First-principles data

r²SCAN run on ZrTa3Al2 (space group Fmm2), on the lattice of ZrTa3Ga2 finished: mean distance to the nearest neighbour = 2.681 Å, mean distance from the Al site to its 10 nearest neighbours = 2.705 Å